Crystal  Space group  System  Theory  Remark  Result
rock-salt magnesium oxide  -  Sc$_{\mathrm{Mg}}$-Sc$_{\mathrm{Mg}}$, charge 0, spin 1, about D2h symmetry, nucleus: Sc with 6 O at 2.17 to 2.25 Å, part of the defect and with the most spin, mean of 2 alike  r2SCAN on HSE06 geometries  transition-metal guests' couplings missed their lab check; the orbital term is left out, and may be large  isotropic ⁴⁵Sc hyperfine coupling a 15.5 MHz; axial ⁴⁵Sc hyperfine coupling b (A∥ = a + 2b) 11.9 MHz
gas-phase ligand exchange between Mo(CH$_2$CHCH$_2$)$_4$ and Al(CH$_3$)$_3$ to form Mo(CH$_2$CHCH$_2$)$_3$(CH$_3$) and Al(CH$_2$CHCH$_2$)(CH$_3$)$_2$  -  -  r2SCAN-D4//ωB97X-D3(BJ)  not checked against measurements; part of the path wasn't followed, so the barrier may be higher  activation enthalpy at 298 K (from separated reactants, singlet path) 63.2 kJ/mol
vacancy-compensated Sc-doped HfO$_2$ (monoclinic, P21/c) with 6.25% Sc on cation sites and 1.56% vacancies on O sites  -  epitaxially strained to the (001) plane of the polar phase at -1% biaxial strain, in its own lowest-energy orientation, single Hf$_{30}$Sc$_2$O$_{63}$ SQS  r2SCAN+rVV10  not checked against measurements  energy relative to the polar Pca21 film -35.7 meV per formula unit
SiH3CH3 adsorbed on Mo/Si-terminated tetragonal MoSi2(110)  -  -  detailed balance with unit sticking on r2SCAN+rVV10//rev-vdW-DF2  the same calculation in rev-vdW-DF2 missed its lab check on binding energies  log10 of the desorption rate constant in s⁻¹ (200 °C) 0.3; log10 of the desorption rate constant in s⁻¹ (300 °C) 3.0; log10 of the desorption rate constant in s⁻¹ (400 °C) 4.9
OH-terminated amorphous InGaZnO$_4$ (6.9 OH nm⁻²)  -  band of the O-H stretch of hydrogen-bonded OH bonded to In and Zn (one mode per cell) at the reacting site before the step O-H* + O-SiH2(NHtBu)* → (O)2SiH2* + tBuNH2 (earlier: SiH2(NHtBu)2 binds at O-H and loses NHtBu as tBuNH2), in-plane cell area of 1.2 nm²  rev-vdW-DF2  one small patch, and a learned potential made the glass  mean length of the stretching bonds 0.983 Å
C  Fd-3m  Cr on C's site, charge -1, 1 unpaired electron, no free-carrier scattering, 1e20 defects/cm³  r2SCAN + T-matrix and Boltzmann transport  this method missed its lab check on dopants that give free carriers; leaves out scattering by the defect's spin or reorientation; rough, as its electronic state depends on the k-points  mean phonon-defect scattering rate from the mass change alone (4 THz) 0.58 ns⁻¹; mean phonon-defect scattering rate from the mass change alone (6 THz) 4.2 ns⁻¹; mean phonon-defect scattering rate from the mass change alone (8 THz) 24 ns⁻¹; mean phonon-defect scattering rate from the mass change alone (12 THz) 360 ns⁻¹; mean phonon-defect scattering rate from the mass change alone (16 THz) 97 ns⁻¹; mean phonon-defect scattering rate from the mass change alone (24 THz) 74 ns⁻¹
bare (10$\bar{1}$0)-oriented GaN surface  -  ordered monolayer of the carboxylic acid C13H10O2 (R-COOH → RCOO* + H*, R = biphenyl-4-yl, H* on a surface anion)  BEEF-vdW on rev-vdW-DF2 geometries  this kind of calculation missed its lab check  packing density with the lowest energy per molecule (out of 2.43, 3.04 and 4.06) 3.04 molecules/nm²
H_i near the a-SiO$_2$/1L-MoS$_2$ interface  -  at a depth of 0.4 Å inside the single-layer MoS$_2$ measured from interface 2, with 1 O bond(s) in the +1 charge state and 1 S bond(s) in the -1 charge state  HSE06+D3(BJ)  one site in one model; not converged with the cell's size; this method missed its lab check  vertical level above valence band of monolayer MoS2 (charge 0 to -1) 2.16 eV; relaxation energy after the vertical transition (charge 0 to -1) 0.36 eV; vertical level above valence band of monolayer MoS2 (charge -1 to 0) 1.54 eV; relaxation energy after the vertical transition (charge -1 to 0) 0.25 eV; mass-weighted displacement ΔQ between the charge states (0/-1) 3.0 amu^½ Å
a shorted capacitor of wurtzite Al0.67Sc0.33N (0001) between Ti-ended TiN(111) electrodes  -  8 cation planes thick, ordered alloy with zigzag chains of the rarer cation, rock-salt TiN strained to fit the film, abrupt single-domain model, with Ru in place of the metal of the electrode's first plane at its top interface, at the top electrode  LDA on r2SCAN+rVV10 geometries  the same calculation in r2SCAN+rVV10 missed its lab check; the electrode is strained by up to 5.6%; an electrode reconstructed; includes any change in the interface's bonding  change in the electron barrier on polarization switching (pointing away from the electrode minus toward it) -0.06 eV
α-quartz silica  -  Hf$_{\mathrm{Si}}$-Al$_{\mathrm{Si}}$, charge 0, spin 1/2, about C1 symmetry, nucleus: Si with 4 O at 1.60 to 1.62 Å, 4.75 Å from the atom with the most spin  HSE06 hybrid DFT  HSE06, which gave the structure, may spread the hole too far  net spin on the atom (in its Voronoi cell) 0.000 electrons
intermediate of the gas-phase oxidative addition Rh(EtCp) + PH3 → RhH(EtCp)(PH2)  -  triplet electronic state, with both the bonds the reaction breaks and those it forms  r2SCAN-D4//ωB97X-D3(BJ)  not checked against measurements  enthalpy at 298 K relative to the separated reactants -159.2 kJ/mol
molybdenum mononitride (MoN)  Pnma, no. 62  iron impurity atoms dissolved, chemical potentials bounded by the elemental phases or spontaneous vacancy formation, competing compounds not considered  RPBE on r2SCAN geometries  the same calculation in r2SCAN missed its lab check; the perfect host can distort, which makes this less sure; this route is in doubt  equilibrium activation energy of diffusion by Mo vacancies, from its most stable site (Mo-rich) 2.66 eV; equilibrium activation energy of diffusion by Mo vacancies, from its most stable site (N-rich) 2.22 eV